Calculated properties

| formula | case | functional | result |
|---|---|---|---|
| gaseous CoF(CO) | name: carbonylfluorocobalt | ωB97M-V//ωB97X-D3(BJ) | Co 3d character of the orbital vacated on vertical ionization 88 %; F 2p character of the orbital vacated on vertical ionization 4 %; r_rms of the orbital vacated on vertical ionisation 1.0 Å |
| gaseous CoCl2(tmeda) | name: dichloro(tetramethylethylenediamine)cobalt | ωB97M-V//ωB97X-D3(BJ) | Co 3d character of the orbital vacated on vertical ionization 85 %; Cl 3p character of the orbital vacated on vertical ionization 14 %; r_rms of the orbital vacated on vertical ionisation 1.2 Å |